First-principles data

HSE06-D3(BJ)//r2SCAN+rVV10 gives the reaction Si-H* + CoCp2 → Si-Co(C5H5)* + CpH (ligand exchange on a hydrogen-ended surface) on H-passivated Si(100)-(2×1), each dimer atom bonded to one H (1.18 nm² cell) (remark: not checked against measurements; a spin crossing wasn't calculated; its electronic state is in doubt) an E_act, greatest rise from an energy minimum to a first-order saddle point of 1.19 eV, an ETS relative to separated reactants of 0.60 eV and a reverse reaction barrier, largest minimum-to-saddle-point rise of 0.32 eV. r2SCAN with semicore states predicts that an O atom (bonded to 3 Ga at 1.82 to 1.95 Å) in amorphous oxide of Ga and Zn in the atomic ratio 5:1 (defect-free, quenched sample 7) (remark: such values missed their lab check; a learned potential made the glass) has a ¹⁷O QCC (C_Q) of 4.55 MHz. rev-vdW-DF2 on r2SCAN+rVV10 geometries gives the reaction Si-N + HBr → Si-Br + H-N of one molecule with one Si-N bond in amorphous Si4O5N2 (at one 1.73 Å bond picked as typical, with the attacked Si bonded to 2 O and 2 N, and the leaving N to 3 Si at angles of 107° and 129° to the bond) (remark: the same calculation in r2SCAN+rVV10 missed its lab check on reaction energies; a learned potential made the glass; the attacked bond doesn't fully break) a ΔE_rxn (vs. free molecule + empty glass, negative = favourable) of 1.49 eV. RPBE on r2SCAN geometries predicts that V-for-Ta substitution in amorphous Ta50Si20N30 (mean over sites) (remark: not checked against measurements; a learned potential made the glass) has a substitution energy relative to bulk V and bulk Ta of 0.08 eV. PBEsol ΔSCF on r2SCAN+rVV10 geometries gives a surface Mo atom (bonded to 10 Mo, and to F and Ta of the adsorbate; level with the adsorbate-free surface's top heavy atom) beside intact adsorbed TaF5 on adsorbate-free Mo (110) facet (coverage 0.89 per nm²) (remark: its lab check passed, but had no case like this; partly dissociated, with a bond stretched by over 18%) a Mo 3d5/2 BE (vs. EF, one-point calibration to experiment) of 227.64 eV and a ΔBE(Mo 3d5/2) vs. the substrate peak of -0.26 eV. hybrid DFT (HSE06) predicts that a vacancy on the Cd sublattice in sphalerite-type CdTe (in its lowest form at each charge) (remark: not checked against measurements) has a minimum principal component of the elastic dipole tensor for q = 0 (positive = expansive) of -4.1 eV, an intermediate eigenvalue of the elastic dipole tensor in charge state 0 (positive for lattice expansion) of -1.1 eV and a largest eigenvalue of the defect force-dipole tensor at charge 0 (positive when the defect expands the lattice) of 0.8 eV. DFT (r2SCAN) predicts that an O atom (bonded to 3 In; 3.96 Å from the defect) at interstitial H (charge +1; as a hydroxyl; nearest metals In at 2.6 Å, In at 2.6 Å, In at 2.6 Å, In at 2.8 Å and In at 3.4 Å) in amorphous oxide of In and Zn in the atomic ratio 5:1 (remark: not checked against measurements; a learned potential made the glass; without the cell's charged background, about 0.2 eV higher per unit of positive charge; with the core hole its sign may differ) has an initial-state O 1s binding energy relative to the average for oxygen in the defect-free film of -0.27 eV and an O 1s binding energy shift without final-state effects, relative to the same atom in the absence of the defect of 0.24 eV. DFT (r2SCAN) gives an O atom (bonded to 2 Ga and 2 Zn; 3.06 Å from the defect) at an O vacancy holding two H (charge +2; as one H on metal and a hydroxyl; the missing O was bonded to 4 Zn; nearest metals Zn at 1.8 Å, Zn at 1.9 Å, Zn at 2.1 Å, Zn at 2.4 Å and Zn at 3.4 Å) in amorphous oxide of Ga and Zn in the atomic ratio 1:2 (remark: such values missed their lab check; a learned potential made the glass) a ¹⁷O QCC (C_Q) of 2.01 MHz and an EFG asymmetry parameter η of 0.88. r2SCAN ΔSCF on r2SCAN+rVV10 geometries gives a C atom (in C5HF6O2; bonded to O and 2 C, and to O of the surface) of reacted hexafluoroacetylacetone (enol) (split into C5HF6O2 (on Hf and O) and H (on O)) on clean (001) face of HfO2 in the monoclinic phase (coverage 0.95 per nm²) (remark: not checked against measurements; the surface is metastable, as it has a lower form; other products may be lower) a C 1s core-level shift vs. gas-phase hexafluoroacetylacetone (reference C bonded to O and 2 C, 1.23, 1.43 and 1.54 Å from its non-H neighbours) of -0.56 eV, an initial-state part of the C 1s shift (relative to C bonded to O and 2 C in gaseous Hhfac, 1.23, 1.43 and 1.54 Å from its heavy neighbours) of 0.68 eV and a final-state (screening) part of the C 1s shift (relative to C bonded to O and 2 C in gaseous Hhfac, 1.23, 1.43 and 1.54 Å from its heavy neighbours) of -1.24 eV. PBEsol ΔSCF on r2SCAN+rVV10 geometries gives an N atom (in C2H9N2Si; bonded to 2 C and Si; accepting an H bond from O) of the adsorbed product of the step O-SiH(NMe2)2* + NH3 → O-SiH(NH2)(NMe2)* + HNMe2 (earlier: SiH(NMe2)3 binds at O-H and loses NMe2 as HNMe2) on α-cristobalite SiO2(101) slab with single (Q3) silanols at a coverage of 4.9 nm⁻² (coverage 0.61 per nm²) (remark: its lab check passed, but had no case like this; the product may have lower forms) a N 1s core-level binding energy (CLBE, from the surface's pre-adsorption vacuum level, aligned to one measured peak) of 404.53 eV. r2SCAN+rVV10 predicts that the band of the symmetric N-C stretch of CH3 bonded to N (one mode per cell) at the reacting site after the step SiMe3* → SiMe2* + Me* (earlier: SiMe3(NMe2) dissociates at its bond to NMe2) on bare (111)-oriented Al (1.1 nm² cell) (remark: such values missed their lab check in r2SCAN+rVV10; the product may have lower forms) has a harmonic vibrational frequency of 899 cm-1 and a harmonic frequency with H replaced by D of 797 cm-1. r2SCAN with half a core hole gives an O atom (neighbours In at 2.07 Å (which has 5 O), In at 2.10 Å (6 O), In at 2.10 Å (5 O)) in amorphous multicomponent oxide with In, Ga and Zn cations in a mole ratio of 3:1:1 (defect-free, quenched sample 5, 1 eV broadening, energy scale calibrated to ZnO's measured peak) (remark: not checked against measurements; a learned potential made the glass) an absolute height of the 1st of 6 peaks in the oxygen K-edge absorption spectrum of 0.70 Mb, an oxygen K-edge photoabsorption cross section at peak 2 of 6 of 0.85 Mb, a peak absorption cross section σ_peak at the oxygen K edge (3rd peak out of 6) of 0.85 Mb, a cross section at the 4th of 6 maxima in the O K-edge XANES of 0.85 Mb, a cross section at the 5th of 6 maxima in the O K-edge XANES of 0.51 Mb and a cross section at the 6th of 6 maxima in the O K-edge XANES of 0.43 Mb. BEEF-vdW + harmonic transition-state theory on rescaled rev-vdW-DF2 geometries and vibrations predicts that inward diffusion of F at the Cu(110) surface (1.8 F atoms/nm², from its most stable site on the surface to that 2.15 to 4.3 Å deep) (remark: not checked against measurements; has an imaginary mode, so a lower structure may lie near; a whole plane shifted sideways, so it may depend on the slab's size; the saddle leads to a state with a displaced host atom) has a log₁₀(k/s⁻¹) at 200 °C of -19.6, a log₁₀(k/s⁻¹) at 300 °C of -14.0 and a log₁₀(k/s⁻¹) at 400 °C of -10.1. r2SCAN+rVV10 gives the etch step *InCl + HCl(g) → *InCl-Cl + H (on 1 O) (HCl splitting its H-Cl bond; once the site has reacted with 1 HCl) on bare amorphous InGaZnO4 (at a site with one In that starts bonded to O at 1.96, O at 2.01, O at 2.13 and O at 2.22 Å, 1.16 nm² cell) (remark: one patch of a glass that a learned potential made; the reference surface relaxed to a lower form; the saddle may be that of another motion; the site starts with other ligands than the equation's) a In-Cl distance at the transition state (a bond that the reaction forms) of 2.89 Å and a scissile Cl–H bond length in the transition structure of 1.28 Å. DFT (r2SCAN) predicts that In-doped ZnTe (F-43m, 2.8×10²⁰ cm⁻³, 1.56% of Zn sites substituted) (periodic array of neutral dopants, at the undoped r2SCAN+rVV10 lattice, no spin-orbit coupling) (remark: not checked against measurements; its carriers are neither clearly free nor bound; the conduction band edge is ill-defined) has a minority-spin energy shift of the lowest split CBM component (doped minus undoped) of -0.087 eV, a spectral weight, lowest split CBM level (minority spin) of 63 %, a ΔE on doping, 2nd-lowest split CBM level (minority spin) of 0.092 eV and a minority-spin spectral weight of the second-lowest CBM sublevel of 36 %. harmonic transition-state theory on r2SCAN+rVV10//rev-vdW-DF2 gives the splitting of surface-bound Al(CH3)2Cl into adsorbed Al(CH3)2 and one chlorine adatom on the aluminum-terminated (110) face of Al3Ta precovered with 17.9 tantalum atoms per square nanometer (1.4 nm² cell) (remark: the same calculation in rev-vdW-DF2 missed its lab check on clean surfaces' barriers; no saddle was found on the path; may be too fast, as any rise to the separated fragments isn't counted) a base-10 logarithm of the reactive sticking coefficient at 300 °C of 0.0. LAK on r2SCAN geometries gives anatase TiO2 (I41/amd) with Ce/(Ce+Ti) = 6.25% (1.8×10²¹ cm⁻³) (periodic array of neutral dopants, at the undoped r2SCAN lattice, no spin-orbit coupling) (remark: not checked against measurements) a ΔEV on doping (host-core aligned) of -0.036 eV, an unfolded spectral weight of the valence band maximum of 92 %, a fraction of the valence band edge state on cerium of 2.9 %, a change in CBM energy due to doping, with the host atom cores as reference of 0.027 eV, an unfolded spectral weight of the conduction band minimum of 85 % and a Ce contribution to the conduction band minimum of 0.2 %. HISS predicts that V_O+F near the SiO2-on-Si(001) interface (model 2) (0.8 Å into the Si from interface 1) (remark: one site in one model; not checked against measurements) has a binding energy referenced to a single F atom in vacuum (p-type limit with EF at the Si VBM, positive for exothermic binding) of 4.86 eV, a binding energy referenced to a single F atom in vacuum (Fermi level midway between the Si VBM and CBM, positive for exothermic binding) of 4.16 eV and a binding energy referenced to a single F atom in vacuum (n-type limit with EF at the Si CBM, positive for exothermic binding) of 4.24 eV. DFT (r2SCAN) predicts that oxygen vacancy near the a-Al2O3/a-SiO2 interface (2.6 Å into the amorphous Al2O3 from interface 1) (remark: one site in one model; one charge is only metastable; the glass itself may hold the carrier; the same calculation in HSE06 missed its lab check) has a (0/-1) charge transition level above the VBM of amorphous Al2O3 of 5.05 eV and a (0/-2) charge transition level above the VBM of amorphous Al2O3 of 4.59 eV. RPBE//rev-vdW-DF2 predicts that the decomposition of surface-bound SiI3OCH3 to surface-bound SiI2OCH3 and I on Si-terminated ZrSi2(021) (c < a < b) (remark: not checked against measurements) has a reaction energy with each species adsorbed separately of -1.52 eV. r2SCAN on rescaled RPBE geometries gives the B interstitial in Fe (Im-3m) (ferromagnetic, under 1 bar each of B2H6 and H2, if no compound forms) (remark: the same calculation in RPBE missed its lab check on heats of solution; this functional tends to overestimate metals' moments) a log10 of the equilibrium concentration of dissolved B in atoms per host atom at 100 °C of -3.1. r2SCAN with semicore states gives an O atom (bonded to 3 In and 1 Zn at 1.96 to 2.18 Å) in amorphous multicomponent oxide with In, Ga and Zn cations in a mole ratio of 10:1:1 (defect-free, quenched sample 6) (remark: such values missed their lab check; a learned potential made the glass) a ¹⁷O QCC (C_Q) of -2.73 MHz. DFT (r2SCAN) gives a H–vacancy defect pair (H_i–V_Ca) in cubic CaF2 (charge -1, C2v symmetry, local vibrational mode: the highest of 4, a bend or wag of H across its bonds to F and F) a H→D isotope shift of the defect's harmonic vibrational frequency of -396.8 cm-1 and a H/D wavenumber ratio in the harmonic approximation on deuteration of the defect of 1.387. one-shot HSE06 on r2SCAN+rVV10 orbitals and geometries predicts that a (100)-cut slab of B1-MgO (Fm-3m) with 7 cationic layers and vacuum on both sides (3×3 cell, bare, doped with 1 Zn for Mg per 79 Å² cell, dopants in the outermost cation layer) (remark: the same calculation in r2SCAN+rVV10 missed its lab check) has a Zn segregation energy relative to the central layer of the film, negative for favorable segregation of -0.211 eV per Zn.